{"compound": "ordered GeTe0.75Se0.25", "space_group": "Pm-3m, cubic", "method": "SevenNet-0 (machine-learned potential)", "aggregate compressional wave velocity V_P [km/s]": 4.293, "transverse sound velocity v_t of the polycrystalline aggregate [km/s]": 2.467, "θ_D from elastic constants [K]": 274.7}
{"compound": "AgAu3", "space_group": "Pm-3m, cubic", "system": "on the lattice of CuAu3", "method": "PET-OMat-S (machine-learned potential)", "aggregate compressional wave velocity V_P [km/s]": 3.640, "transverse sound velocity v_t of the polycrystalline aggregate [km/s]": 1.327, "θ_D from elastic constants [K]": 176.3}
{"compound": "elpasolite Cs2NaYF6", "space_group": "Fm-3m", "method": "PET-MAD-S 1.6+D3(BJ) (machine-learned potential)", "aggregate compressional wave velocity V_P [km/s]": 3.964, "transverse sound velocity v_t of the polycrystalline aggregate [km/s]": 2.255, "θ_D from elastic constants [K]": 284.5}
{"compound": "cubic perovskite RbCdCl3", "method": "PET-OMAD-S (machine-learned potential)", "aggregate compressional wave velocity V_P [km/s]": 3.900, "transverse sound velocity v_t of the polycrystalline aggregate [km/s]": 2.040, "θ_D from elastic constants [K]": 224.6}